Calculations on a (100)-oriented surface of tetragonal CaHfIr in P4/nmm (11.2 Å film) with TM yield a D(E) averaged from about 0.2 eV below to about 0.2 eV above EF of 1.020 states/eV per atom.
Calculations on tetragonal FeCoPt in I4mm with LDA yield a D(E) averaged from about 0.2 eV below to about 0.2 eV above EF of 1.406 states/eV per atom, an average vF of 2.634 10⁵ m/s, a spin polarization near EF of -34.62 % and a max. atomic spin moment ms of 2.565 μ_B.